First-principles data

| formula | symmetry | case | theory | result |
|---|---|---|---|---|
| Fe3 Li2 O5 | C2/m | - | r2SCAN+U | average volume per atom 9 Å³/atom |
| Ba4 Fe1 O5 | Pmmm | - | r2SCAN+U+rVV10 | ΔEf -2.6 eV atom⁻¹ |
| Cu1 Li1 S2 Tl2 | P-4m2 | - | HSE06 | computed smallest direct gap 1.14 eV |
| Ba2 Hg1 | P4/mmm | - | r2SCAN | magnetic moment 0.0 μB/atom |
| Cr1 Rh1 | P63/mmc | u: 2.5, j: 0.7, kelvin: 600 | PBEsol+DMFT at 600 K with U = 2.5 eV and J = 0.7 eV, paramagnetic | DMFT gap in the paramagnetic phase 0.0 eV; m*/m_band (DMFT) 1.5; DMFT Sommerfeld coefficient Cel/T per formula unit 10.0 mJ/(mol K²); maximum single-axis long-lived local moment of the paramagnetic phase from DMFT 0.9 μB; largest instantaneous local magnetic moment along one axis from DMFT 2.33 μB |
| Cu14 Pt3 Y2 | R3m | - | r2SCAN | magnetic moment 0.0 μB/atom |
| Cu2 S2 Tl1 | I4/mmm | - | r2SCAN | density 6.82 g/cm³; signed distance to the hull of all other phases (positive above) -10 meV atom⁻¹; atomization energy per atom 3.50 eV atom⁻¹; DOS(EF) 0.51 per eV per atom |
| F2 O1 Zr1 | P4/mmm | - | r2SCAN+rVV10 | computed electronic band gap 3.7 eV |
| Al1 Li2 Pt1 | F-43m | - | r2SCAN+rVV10 | magnetic moment 0.0 μB/atom |
| KMnCl3 | Pnma | - | r2SCAN+U+rVV10 | average volume per atom 24 Å³/atom |
| Ba2PtO2 | I4/mmm | - | r2SCAN | density 8.20 g/cm³; signed distance to the hull of all other phases (positive above) 29 meV atom⁻¹; atomization energy per atom 5.27 eV atom⁻¹ |
| Hf1 Ni2 Te2 | R-3m | - | r2SCAN | average volume per atom 22 Å³/atom |